{"formula": "InGaZnO4 quenched into the amorphous state at 270 K ps⁻¹", "case": "O atom (bonded to 1 In, 1 Ga and 1 Zn; 2.74 Å from the defect) at an O vacancy holding one H (charge +1; as H on metal; the missing O was bonded to 2 In, 1 Ga and 1 Zn; nearest metals Ga at 1.8 Å, In at 2.2 Å, In at 2.3 Å, Zn at 2.4 Å and In at 3.6 Å)", "xc": "LAK on r2SCAN geometries", "remark": "such values missed their lab check; a learned potential made the glass; the sign means little, as η is near 1", "nuclear quadrupole coupling constant C_Q of ¹⁷O [MHz]": -2.36}